Calculated properties

ZnSb2Se (space group R3m) was studied in PBEsol+D3, where its lowest optical phonon at the zone centre (negative if imaginary) equals 34.38 cm⁻¹.
CaMgVI6 (space group P312) was studied in rVV10 (remark: doubtful), where its hole mass (harmonic mean over directions) equals 2.574 m_e.
Ag2PtF6 (space group R-3) (+0.75% shear strain between [1-100] and [0001]) was studied in PBEsol, where its lowest optical phonon at the zone centre (negative if imaginary) equals 32.29 cm⁻¹, its mean electronic relative permittivity equals 3.362 and its long-wavelength refractive index (mean over directions) equals 1.833.
Within BEEF-vdW, CaAg2As2 (space group P-3m1) is found to have a density of states within about 0.2 eV of the Fermi level of 0.571 states/eV per atom.